Calculated properties

Within DFT (PBE), rhombohedral Nb₃V₃Sn₂ intermetallic (space group R32) (remark: doubtful: it includes the strain energy of another functional's geometry) is found to have a formation energy of -0.08 eV/atom.
Within SevenNet-l3i5 (machine-learned potential), cubic bismuth titanium aluminum oxide Bi₂TiAlO₆ (space group Fm3̄m) is found to have a formation energy of -1.99 eV/atom.
Within DFT (PBE), hexagonal holmium cadmium nickel sulfide Ho₃CdNiS₇ (space group P6₃) is found to have a formation energy of -1.58 eV/atom.
orthorhombic Mg₃Pb₂S₄Se (space group Imm2) was studied in PET-OMat-S (machine-learned potential), where its formation energy equals -0.95 eV/atom.
Within rSCAN, trigonal Pb₂Cd₄S₃Se₃ (space group P3m1) (remark: doubtful: it includes the strain energy of another functional's geometry) is found to have a formation energy of -0.64 eV/atom.
monoclinic nickel cadmium germanide Ni₄Cd₃Ge₃ (space group P2/m) was studied in PET-OMat-S (machine-learned potential), where its formation energy equals -0.12 eV/atom.
rhombohedral Au₂In₃Bi intermetallic (space group R3m) was studied in DFT (PBE) (remark: doubtful: it includes the strain energy of another functional's geometry), where its formation energy equals -0.17 eV/atom.
Within DFT (r2SCAN), AuVO2 (space group R-3m) (remark: doubtful: it includes the strain energy of another functional's geometry) is found to have a formation energy of -1.72 eV/atom.
Within DFT (LDA), Nb2Mo2Se5Te3 (space group Pm) (remark: doubtful: it includes the strain energy of another functional's geometry) is found to have a formation energy of -0.60 eV/atom.
HfVO4 (space group R-3m) was studied in DFT (PBEsol), where its formation energy equals -2.84 eV/atom.
W3MoSe8 (space group P-6m2) was studied in r²SCAN+rVV10, where its formation energy equals -0.65 eV/atom.
tetragonal titanium aluminum phosphide TiAlP₂ (space group P4̄m2) was studied in TPSS (remark: doubtful: it includes the strain energy of another functional's geometry), where its formation energy equals -0.45 eV/atom.
orthorhombic ordered AlP₀.₂₅Sb₀.₇₅ (space group Pmm2) was studied in DFT (r2SCAN), where its formation energy equals -0.33 eV/atom.
rhombohedral ordered Sn₀.₃₇₅Si₀.₆₂₅ (space group R3m) was studied in DFT (PBEsol), where its formation energy equals 0.13 eV/atom.
tetragonal PbLi₂GeSe₄ (space group I4̄) was studied in DFT (PBEsol), where its formation energy equals -0.62 eV/atom.
Within DFT (PBE), orthorhombic titanium tungsten niobium silicide TiW₂NbSi₄ (space group Pmm2) is found to have a formation energy of -0.24 eV/atom.